DFT results

- (010)-oriented PdPtGe2 surface (No. 26), 12.5 Å film: WC workfunction 4.71 eV